{"compound": "monoclinic HfO₂", "space_group": "P2₁/c", "system": "C_O-F_O complex", "method": "DFT (r2SCAN)", "metastable transition level (4+/3+) above Ev [eV]": 1.79, "metastable triple donor level (3+/2+) above Ev [eV]": 1.74, "metastable double donor level (2+/+) above Ev [eV]": 2.26, "metastable donor level (+/0) above Ev [eV]": 1.77, "metastable acceptor level (0/−) above Ev [eV]": 1.85}
{"compound": "baddeleyite (ZrO₂)", "system": "C_O-Ti_Zr complex", "method": "DFT (r2SCAN)", "remark": "the host may rearrange around C_O–Ti_Zr(+6); C_O–Ti_Zr(+6) may not be converged", "metastable transition level (6+/5+) above Ev [eV]": 2.33}
{"compound": "theta-Al2O3", "space_group": "C2/m", "system": "Hf on Al's site next to interstitial H", "method": "DFT (r2SCAN)", "metastable double donor level (2+/+) above Ev [eV]": 3.69, "metastable donor level (+/0) above Ev [eV]": 1.36}